{"formula": "S substituting for Si at the (211) twin boundary in C11b MoSi2", "case": "one impurity atom per 0.85 nm²", "xc": "RPBE", "remark": "not checked against measurements", "ΔE_seg for the lowest-energy segregation site, bulk MoSi2 substitutional reference (negative = attractive) [eV]": -1.08}
{"formula": "SiGe", "sg": "#216", "case": "silicon recoil atom, primary knock-on atom with 4 bonds to Ge, initial kinetic energy 11.9 eV, directed along [-1 1 0.2], 43° from head-on with a bonded neighbor, aimed 0.5 Å wide of the Si atom 3.9 Å ahead, one 144-atom simulation at 0 K", "xc": "r²SCAN molecular dynamics", "ΔE_pot at 415.93 fs (relative to the pristine crystal) [eV]": 9.13, "ΔE_pot at 619.63 fs (relative to the pristine crystal) [eV]": 8.91}
{"formula": "the gas-phase dissociation SiOBr⁻ → SiO⁻ + Br", "xc": "ωB97M-V//ωB97X-D3(BJ)", "remark": "not checked against measurements", "dissociation energy at 0 K [eV]": 4.37}
{"formula": "AlRu", "sg": "#221", "case": "uniaxial tension along [100] superimposed on a constant hydrostatic pressure of 8 GPa, other stress components relaxed, stress and strain relative to the hydrostatic state", "xc": "DFT (PBEsol)", "true axial stress σt under 1% tensile strain [GPa]": 2.49, "true axial stress σt under 2.5% tensile strain [GPa]": 6.01, "true axial stress σt under 5% tensile strain [GPa]": 11.4, "true axial stress σt under 7.5% tensile strain [GPa]": 16.1, "true axial stress σt under 10% tensile strain [GPa]": 20.1, "true axial stress σt under 12.5% tensile strain [GPa]": 23.5}
{"formula": "a-SiO2 (1 OH : 6 Si) with a single In interstitial", "case": "charge state +1, averaged over cells", "xc": "DFT (r2SCAN)", "remark": "not checked against measurements; the glass is a bond-switching model", "Em (10 Å, from lowest-energy site) [eV]": 1.00}
{"formula": "a bilayer of α-In2Se3 (fourfold side down) on α-In2Se3 (fourfold side up) in AcBbA BcCaB stacking", "case": "sites lettered from the bottom, anions in capitals, in an applied vertical field D/ε0, positive upward, atoms held fixed, steps are vacuum above minus below, without the applied field's own drop", "xc": "rev-vdW-DF2", "remark": "not checked against measurements", "electrostatic potential jump at a displacement field of 2 V/nm [mV]": 3458.6}
{"formula": "GaN", "case": "boron–vacancy complex (B_Ga–Va_Ga), charge 0, spin 3/2, about C1 symmetry, nucleus: N with 1 B at 1.60 Å and 2 Ga at 1.99 to 2.00 Å, with the most spin", "xc": "PBEsol on HSE06 geometries", "isotropic part of the nitrogen-14 hyperfine tensor [MHz]": 7.99, "dipolar hyperfine coupling T of ¹⁴N (A∥ = A_iso + 2T) [MHz]": 10.8, "¹⁴N NQCC [MHz]": 2.58, "spin-up minus spin-down electron count in the atom's Voronoi cell [electrons]": 0.703}
{"formula": "Cu self-adatom at a close-packed step on Cu(100), In impurities filling alternate edge positions", "xc": "r²SCAN+rVV10", "remark": "this method missed its lab check on metal adatoms; the added element's arrangement is assumed; one such structure, met by chance", "adsorption energy vs. the gas-phase atom in the incorporated or restructured geometry [eV]": -4.072}
{"formula": "amorphous InGaZnO4 with a low mass density of 4.75 g cm⁻³", "case": "O atom (bonded to 2 In and 1 Ga; to 2 In, 1 Ga and 1 Zn without the defect; 3.18 Å from the defect) at an O vacancy holding one H (charge +1; as H on metal; the missing O was bonded to 1 In and 3 Zn; nearest metals Zn at 1.9 Å, In at 1.9 Å, Zn at 2.0 Å, Zn at 3.1 Å and Zn at 3.2 Å)", "xc": "DFT (r2SCAN)", "remark": "not checked against measurements; a learned potential made the glass; without the cell's charged background, about 0.2 eV higher per unit of positive charge; with the core hole its sign may differ", "initial-state contribution to the O 1s binding energy shift from the average over O atoms in the defect-free film [eV]": -0.18, "defect-induced initial-state shift in the O 1s binding energy of the same atom [eV]": -0.31}
{"formula": "InP", "case": "vacancy–vacancy complex (Va_In–Va_P), charge -1, spin 1/2, about C3v symmetry, nucleus: In with 3 P at 2.53 to 2.54 Å, with the most spin, mean of 3 alike", "xc": "PBEsol on HSE06 geometries", "remark": "this charge is never the stable one; the isotropic part lacks core polarization", "¹¹⁵In isotropic hyperfine constant [MHz]": 285, "b(¹¹⁵In) (A∥ = a + 2b) [MHz]": 50.7}
{"formula": "non-crystalline SiO2", "case": "reaction Si-O + H2S → Si-SH + H-O of one molecule with one Si-O bond, for one 1.63 Å Si–O bond chosen for its low-energy transition state, attacked Si coordinated by 4 O, leaving O by 2 Si, Si–O–Si angle 117°", "xc": "r²SCAN on r²SCAN+rVV10 geometries", "remark": "the same calculation in r2SCAN+rVV10 missed its lab check on reaction energies; a learned potential made the glass", "reaction energy relative to the gas-phase molecule and the pristine glass (negative = exothermic) [eV]": 0.92}
{"formula": "outward diffusion of H at the Si-terminated MnP-type RhSi(011) surface", "case": "axes b < a < c, 1.3 H atoms/nm², from its most stable site 2.15 to 4.3 Å deep to that up to 2.15 Å deep, no tunneling", "xc": "RPBE + harmonic transition-state theory on rescaled rev-vdW-DF2 geometries and vibrations", "remark": "not checked against measurements", "base-10 logarithm of the rate constant in s⁻¹ at 200 °C": 8.6, "base-10 logarithm of the rate constant in s⁻¹ at 300 °C": 9.4, "base-10 logarithm of the rate constant in s⁻¹ at 400 °C": 9.9}
{"formula": "gaseous Cu(CO)", "case": "name: carbonylcopper", "xc": "CCSD(T)//ωB97X-D3(BJ)", "remark": "not checked against measurements; spin-contaminated", "electron affinity at the fixed neutral geometry [eV]": 0.68}
{"formula": "AlNi", "sg": "#221", "case": "zirconium substituting for nickel", "xc": "DFT (r2SCAN)", "defect relaxation volume (216-site supercell) [Å3]": 17.7, "shortest defect–Al distance [angstrom]": 2.68, "Q_Bader(Zr), defect atom [e]": 0.85}
{"formula": "Al3Zr4", "sg": "#191", "case": "off-center substitutional C at the Al site", "xc": "RPBE + defect scattering theory", "remark": "not checked against measurements; another form has nearly the same energy", "Δρ0,avg/c in the dilute limit [μΩ cm per at.%]": 15.8}
{"formula": "C", "sg": "#227", "case": "1/6[11-2](111) slip, glide set, ε⊥ = −3% (tension positive), work against the corresponding fixed normal stress included", "xc": "HSE06 on r²SCAN geometries", "remark": "not checked against measurements", "unstable SFE with out-of-plane relaxation only [mJ/m²]": 6675, "γ-surface energy at the full slip vector, atoms relaxed only perpendicular to the slip plane [mJ/m²]": 562}
{"formula": "AlMe3 adsorbed on Ru(0001), with a full layer of H in fcc hollows", "case": "coverage 0.99 per nm², intact", "xc": "RPA@PBEsol//r²SCAN+rVV10", "remark": "not checked against measurements; counts from the monomer, though the vapour can be largely dimers", "Ead (negative values indicate attraction to the surface) [eV]": -0.38}
{"formula": "bare Mo(110) surface", "case": "ordered monolayer of the phosphonic acid C4H11O3P (R-PO(OH)2 → RPO3H* + ½ H2, R = butyl), 3.58 molecules per square nanometre, with 1 in the computational cell", "xc": "rev-vdW-DF2", "remark": "this kind of calculation missed its lab check; such changes were mostly too negative", "work function change upon coating [eV]": -1.81}
{"formula": "gaseous SiH(OEt)2", "case": "name: diethoxohydridosilicon", "xc": "ωB97M-V//ωB97X-D3(BJ)", "positive-ion energy change on relaxing from the neutral's geometry [eV]": -1.43, "change in anion energy upon geometry optimization from the neutral structure [eV]": -0.89}
{"formula": "Pd2Si", "sg": "#189", "case": "freestanding 0.55 nm thick membrane with (0001) surface orientation, made, [11-20] transport at 300 K, slab of 3 atomic layers, each face cut at a mixed Pd–Si layer 1.75 Å above the next such layer", "xc": "DFT (r2SCAN)", "remark": "not checked against measurements", "G_ball/W [G₀/nm]": 5.30, "ballistic conductance per unit cross-sectional area [×10¹⁵ S/m²]": 0.753, "area-normalized ballistic conductance relative to bulk": 2.11, "σ/σ_bulk (same constant τ)": 1.28}
{"formula": "gas-phase dissociative electron attachment e⁻ + TiCl3(OMe) → TiCl3 + OCH3⁻", "xc": "PBE0-D3(BJ)//ωB97X-D3(BJ)", "remark": "not checked against measurements", "thermochemical threshold Eth(0 K) [eV]": 2.50}
{"formula": "monoclinic HfO2", "sg": "#14", "case": "sulfur–oxygen complex (S_O–O_i), charge state -2, at the O site coordinated by 3 Hf at 2.04–2.14 Å", "xc": "DFT (r2SCAN)", "Bader effective charge of an individual Hf atom at a distance of 3.7 Å from the defect center [e]": 2.62, "Bader effective charge of an individual O atom at a distance of 3.8 Å from the defect center [e]": -1.35, "Bader effective charge of an individual O atom at a distance of 3.9 Å from the defect center [e]": -1.28, "Bader effective charge of an individual O atom at a distance of 5.7 Å from the defect center [e]": -1.35}
{"formula": "Ta-terminated rock-salt TaN(111) / bcc Mo(110) junction", "case": "bottom-to-top order, 5:6 surface-cell match, maximum strain 0.7%, 19° twist between close-packed rows of successive crystals", "xc": "DFT (r2SCAN)", "remark": "an idealized interface", "interlayer spacing (between the lower TaN and the upper Mo) [Å]": 2.39, "shortest N-Mo nearest-neighbor distance across the Mo-on-TaN interface [angstrom]": 3.76, "shortest Ta-Mo nearest-neighbor distance across the Mo-on-TaN interface [angstrom]": 2.62}
{"formula": "polar orthorhombic (Pca21) Hf0.5Zr0.5O2 with Al on 3.12% of the cation sites, Y on 3.12% of the cation sites and compensating vacancies on 1.56% of the O sites", "case": "stress-free, one quasi-random Hf15Zr15AlYO63 cell, uniform polarization reversal through the tetragonal structure", "xc": "DFT (PBEsol)", "remark": "the same calculation in r2SCAN+rVV10 missed its lab check; real films switch at far lower fields", "intrinsic coercive field from max. dE/dP along the path, forward switching [MV/cm]": 9.8, "theoretical intrinsic coercivity from the steepest slope of the polarization-reversal path, backward [MV/cm]": 8.8}
{"formula": "5-atom ruthenium nucleus on the clean MgO(100) surface", "case": "most stable configuration found, no reaction with the surface", "xc": "rev-vdW-DF2", "remark": "the same calculation in r2SCAN+rVV10 missed its lab check", "island binding energy per atom with respect to well-separated adatoms (> 0 if bound) [eV]": 2.75, "detachment energy of one atom to an isolated adatom [eV]": 4.02, "energy per atom relative to the bulk metal [eV]": 2.97, "cluster binding energy per atom with respect to atoms in vacuum (> 0 if bound) [eV]": 4.19, "E_frag (3 + 2 atoms, fragments adsorbed) [eV]": 4.88}
{"formula": "amorphous In-Ga-Zn oxide (In:Ga:Zn = 5:1:3)", "case": "O atom (of a hydroxyl; neighbours Zn at 2.00 Å (which has 3 O), Zn at 2.11 Å (4 O), Zn at 2.16 Å (5 O); H at 0.991 Å; 0.99 Å from the defect) at interstitial H (charge -1; as a hydroxyl; nearest metals Zn at 2.3 Å, Zn at 2.6 Å, Zn at 2.6 Å, In at 2.7 Å and Ga at 3.0 Å)", "xc": "LAK on r²SCAN geometries", "remark": "such values missed their lab check; a learned potential made the glass; it may ionize in a larger cell; metals trap two of the electrons, and in HSE06 such forms are almost never as stable as charge +1", "¹⁷O NMR quadrupolar coupling parameter C_Q [MHz]": -4.96, "EFG tensor asymmetry": 0.28}
{"formula": "rearranged amorphous Si3N4 with F and NH", "case": "one impact of a neutral 25 eV Ar atom, incident along the normal, aimed at a point 0.1 Å from the highest Si atom, on a line that passes 0.69 Å from F 0.6 Å above the top and 0.10 Å from Si 0.8 Å below the top, slab at 0 K, depths below the host's highest atom, negative above it", "xc": "r²SCAN molecular dynamics", "remark": "one trajectory, not a mean; a learned potential made the glass", "E_kin,slab(t = 1.2 fs) [eV]": 0.00, "E_kin,slab(t = 7.1 fs) [eV]": 0.00, "E_kin,slab(t = 13.1 fs) [eV]": 0.07, "E_kin,slab(t = 19.7 fs) [eV]": 3.32, "E_kin,slab(t = 29.1 fs) [eV]": 13.62, "E_kin,slab(t = 42.2 fs) [eV]": 8.67}
{"formula": "the gas-phase ligand exchange TaBr5 + SiH2Cl2 → TaBr4Cl + SiH2BrCl", "xc": "transition-state theory with Eckart tunneling on r²SCAN-D4//ωB97X-D3(BJ)", "remark": "not checked against measurements", "log10 k_HPL at 100 °C (k in cm³/molecule/s)": -25.1, "log10 k_HPL at 200 °C (k in cm³/molecule/s)": -23.0, "log10 k_HPL at 300 °C (k in cm³/molecule/s)": -21.6, "log10 k_HPL at 400 °C (k in cm³/molecule/s)": -20.6}
{"formula": "the reaction SiFN(CH3)2* → SiN(CH3)2* + F* on Si-terminated tetragonal WSi2(112)", "xc": "RPBE//rev-vdW-DF2", "remark": "not checked against measurements", "reaction energy at infinite separation of the adsorbed species [eV]": -0.25}
{"formula": "single Ir adatom at an A-type step on Ir(111) with 50% Ag in the edge row, at every other site", "xc": "r²SCAN+rVV10", "remark": "this method missed its lab check on metal adatoms; the adatom is metastable, as it's lower once it enters or rearranges the surface; the added element's arrangement is assumed", "adsorption energy of the adatom attached to the step from the lower terrace, free-atom reference (negative = bound) [eV]": -6.751}
{"formula": "gas-phase ion-pair formation e⁻ + SnH2(NMe2)2 → SnH(NMe2)2⁺ + H⁻ + e⁻", "xc": "B2GP-PLYP-D3(BJ)//ωB97X-D3(BJ)", "remark": "not checked against measurements", "thermochemical threshold Eth(0 K) [eV]": 8.59}
{"formula": "a-In-Ga-Zn-O (In:Ga:Zn = 1:3:6) containing an H_i defect", "case": "S8 (154-atom structural model)", "xc": "DD-PBE0 + transition-state theory with r²SCAN prefactors", "remark": "a learned potential made the glass; the activation energy is too high, to judge by measurements", "activation energy Ea for diffusion of the defect with charge +1 between 100 and 400 °C [eV]": 1.22, "log10 of the frequency factor D0 for diffusion in cm²/s, charge +1, 100–400 °C": -1.1}